DFT results

compound & case & theory & r$_{min}$(Ti-Ti) within the cluster [Å] & d$_{min}$(H_surf) [Å] & cluster net charge from Bader analysis [e] & total Hirshfeld spin moment of the cluster [Bohr magnetons] & cluster adhesion energy referenced to the unrelaxed gas-phase cluster in its supported shape (positive means bound) [eV] \\
\hline
Ti_3 on fully CH$_3$-terminated Si(111) (one CH$_3$ on each top Si atom) & energetically best arrangement flat on the substrate & r2SCAN+rVV10 & 2.26 & 2.14 & 0.56 & 5.4 & 0.86 \\